Simulation summary

GaAl(BO3)2 (space group R-3), (01-12) surface, ending in half a plane of B2O2 over 2 O by DFT-r2SCAN => occupied surface-state energy referenced to the valence band top 0.76 eV, depth of empty surface states below the conduction band minimum 0.71 eV, direction-averaged surface stress (tensile positive) 2.0 N/m
LaAgO2 (lanthanum silver oxide) (space group P63/mmc), (10-10) surface, AgO2 termination above 2 La by DFT-r2SCAN => occupied surface-state energy referenced to the valence band top 0.40 eV, direction-averaged surface stress (tensile positive) 0.0 N/m
(110)-oriented heterosite iron(III) phosphate surface, O termination above O, P, half a plane of O, Fe, half a plane of O, O, O and P by r2SCAN+U => occupied surface-state energy referenced to the valence band top 1.87 eV, direction-averaged surface stress (tensile positive) -0.9 N/m
(001)-oriented chalcostibite copper antimony disulphide surface, Sb termination above S by r2SCAN+rVV10 => occupied surface-state energy referenced to the valence band top 0.11 eV, depth of empty surface states below the conduction band minimum 0.10 eV, direction-averaged surface stress (tensile positive) 0.1 N/m